Simulation summary

Q: What does HSE06-D3(BJ)//r2SCAN+rVV10 give for the reaction Zn* + 2 F* + 2 HCl(g) → Zn vacancy + ZnCl2(g) + 2 HF(g) at a top Zn atom (originally bonded to 5 F) on ZnF2(110) (1.65 nm² cell) (remark: r2SCAN+rVV10 missed its lab check on which materials etch)?
A: The overall energy of reaction per atom etched is 2.14 eV.

Task: estimate the HSE06-D3(BJ)//r2SCAN+rVV10 result for the reaction Al* + 3 F* + PEt3(g) → Al vacancy + AlF3(PEt3)(g) at a top Al atom (originally bonded to 3 O and 3 F) on fluorinated α-phase Al2O3(0001) with 15.3 F per square nanometre (surface area of 1.37 nm² per cell) (remark: not checked against measurements).
Answer: overall energy of reaction per atom etched 2.82 eV

Q: What does ωB97M-V//r2SCAN+rVV10 give for the reaction Zn* + 2 Cl* + N2H4(g) → Zn vacancy + ZnCl2(N2H4)(g) at a top Zn atom (originally bonded to 4 Cl) on delta-ZnCl2 (100) (surface area of 1.82 nm² per cell) (remark: not checked against measurements)?
A: The overall energy of reaction per atom etched is 1.51 eV.

Q: What does rev-vdW-DF2//r2SCAN+rVV10 give for the reaction Al* + 3 F* + 3 CH4(g) → Al vacancy + Al(CH3)3(g) + 3 HF(g) at a top Al atom (originally bonded to 5 F) on amorphous AlF3 (1.39 nm² cell) (remark: r2SCAN+rVV10 missed its lab check on which materials etch; one site of one small amorphous model)?
A: The overall energy of reaction per atom etched is 9.42 eV.

Q: What does ωB97M-V//r2SCAN+rVV10 give for the reaction Hf* + 4 F* + TMEDA(g) → Hf vacancy + HfF4(TMEDA)(g) (TMEDA = tetramethylethylenediamine) at a top Hf atom (originally bonded to 5 F and 1 O) on amorphous HfO2 with 6.7 F per nm² (1.19 nm² cell) (remark: not checked against measurements; one patch of a glass that a learned potential made; the surface is metastable, as it has a lower form)?
A: The overall energy of reaction per atom etched is 2.29 eV.

Task: estimate the rev-vdW-DF2//r2SCAN+rVV10 result for the reaction Hf* + 4 F* + NH3(g) → HfF4(NH3)(g) at the added Hf atom (originally bonded to 6 F) on HfF4 (100) with one HfF4 unit added (surface area of 1.52 nm² per cell) (remark: not checked against measurements).
Answer: overall energy of reaction per atom etched 0.40 eV

Task: estimate the ωB97M-V//r2SCAN+rVV10 result for the reaction Ga* + 3 F* + 2 CH3SH(g) → Ga vacancy + GaF(SCH3)2(g) + 2 HF(g) at a top Ga atom (originally bonded to 3 F and 2 O) on fluorinated β-Ga2O3 (010) surface with an F coverage of 11.6 nm⁻² (surface area of 1.37 nm² per cell) (remark: r2SCAN+rVV10 missed its lab check on which materials etch; the surface is metastable, as it has a lower form).
Answer: overall energy of reaction per atom etched 4.52 eV

Q: What does ωB97M-V//r2SCAN+rVV10 give for the reaction Ga* + 3 F* + 3 Sn(acac)2(g) → Ga(acac)3(g) + 3 SnF(acac)(g) at the added Ga atom (originally bonded to 6 F) on GaF3 (01-12) with one GaF3 unit added (surface area of 2.01 nm² per cell) (remark: r2SCAN+rVV10 missed its lab check on which materials etch)?
A: The overall energy of reaction per atom etched is 0.98 eV.